Computed values

crystal  space group  method  result  experimental value
zircon-type O4VY  -  r²SCAN  volumetric mass density 4.24 g/cc; energy relative to competing phases -200 meV per atom; cohesion energy 6.65 eV per atom  density 4.25 g/cm³ (zircon type, synthetic)
Mn3Pt  P63/mmc  r²SCAN  largest atomic magnetic moment 3.95 μB; magnetization 0.73 T; absolute DOS spin polarization at EF 22 %; ferromagnetic stabilization energy relative to the lowest competing magnetic order -209 meV per magnetic atom  Mn3Pt (phase not stated): ordered moment 3 μB (for Mn, triangular structure, neutron diffraction)
BeN2W  P63mc  r²SCAN  volumetric mass density 10.35 g/cc; energy relative to competing phases -94 meV per atom; cohesion energy 6.25 eV per atom  -
CoMnO4Zn  Imma  r2SCAN+U  cell volume per atom 10.1 Å³/atom  -